compound	system	functional	result
gaseous Ru(CO)3(tBu-dad)	tBu-dad: 1,4-di-tert-butyl-1,4-diazabutadiene	PBE0-D3(BJ)	Ru-C distance (centre to ligand) 1.887 Å; Ru-N distance (centre to ligand) 2.073 Å; intrinsic atomic orbital charge on the central Ru 0.67 e; Bader charge on the central Ru 0.94 e
transition state of the gas-phase ligand exchange Ru(C2H5)Cp(CO)2 + AlH(CH3)2 → RuHCp(CO)2 + Al(C2H5)(CH3)2	reaction path with 2S+1 = 1	ωB97X-D3(BJ)	Ru-C distance (breaking bond) 2.81 Å; Ru-C Mayer bond order (breaking bond) 0.25; Al-H distance (breaking bond) 1.65 Å; Al-H Mayer bond order (breaking bond) 0.58; Ru-H distance (forming bond) 2.28 Å; Ru-H Mayer bond order (forming bond) 0.28
transition state of the gas-phase protolysis Ru(C2H5)Cp(CO)2 + CH3CH(CH3)OH → Ru(CH3CH(CH3)O)Cp(CO)2 + C2H6	reaction path with 2S+1 = 1	ωB97X-D3(BJ)	Ru-C distance (breaking bond) 2.37 Å; Ru-C Mayer bond order (breaking bond) 0.47; H-O distance (breaking bond) 1.38 Å; H-O Mayer bond order (breaking bond) 0.29; Ru-O distance (forming bond) 2.18 Å; Ru-O Mayer bond order (forming bond) 0.38
transition state of the gas-phase ligand exchange Ru(C2H5)Cp(CO)2 + Al(CH3)3 → Ru(CH3)Cp(CO)2 + Al(C2H5)(CH3)2	singlet PES, step 2/2	ωB97X-D3(BJ)	Ru-C distance (bond that the reaction breaks) 2.51 Å; Ru-C Mayer bond order (bond that the reaction breaks) 0.37; Al-C distance (bond that the reaction breaks) 2.31 Å; Al-C Mayer bond order (bond that the reaction breaks) 0.33; Ru-C distance (bond that the reaction forms) 2.18 Å; Ru-C Mayer bond order (bond that the reaction forms) 0.80
the gas-phase protolysis Ru(C2H5)Cp(CO)2 + N2H4 → Ru(NH2NH)Cp(CO)2 + C2H6	-	ωB97X-D3(BJ)	Ru-C distance (reacting bond in the first reactant) 2.13 Å; Ru-C Mayer bond order (reacting bond in the first reactant) 0.91; Hirshfeld charge on the Ru in the first reactant 0.33 e; H-N distance (reacting bond in the second reactant) 1.02 Å; H-N Mayer bond order (reacting bond in the second reactant) 0.99